Calculated properties

Crystal; Space group; Case; Functional; Remark; Substitution energy [eV]
La2PtAl6Si4; R-3m, no. 166; Ga replacing Si (Ga_{Si}) (site 1 of 2), 1 in 16; DFT-PBEsol; -; 0.17
WMo2S3Se3; P3m1; V substituting for Mo (next to 3 S and 3 Se), 1 in 8; vdW-DF2; doubtful: it includes the strain energy of another functional's geometry; -0.15
Ti2TaB6; P6/mmm; Ga substituting for B, 1 in 18; hybrid DFT (HSE06); -; 4.18
BaMgB2O5; C2; La substituting for Ba, 1 in 6; PBEsol+D3(BJ); doubtful: it includes the strain energy of another functional's geometry; 1.70
Cr2AgS4; I41/amd, no. 141; Zn replacing Ag (Zn_{Ag}), 1 in 4; rMS-RPBEl; doubtful: it includes the strain energy of another functional's geometry; -1.61
ordered Hf1.5Zr0.5N; P-3m1, no. 164; F replacing N (F_{N}) (next to 6 Hf), 1 in 12; DFT (r2SCAN); doubtful; 0.50
PbB2ZrO6; R-3, no. 148; Bi replacing Pb (Bi_{Pb}), 1 in 7; SevenNet-0 (machine-learned potential); -; 0.92
Ag2In2GeSe6; Cc, no. 9; Al replacing Ge (Al_{Ge}), 1 in 4; DFT (LDA); doubtful: it includes the strain energy of another functional's geometry; -0.94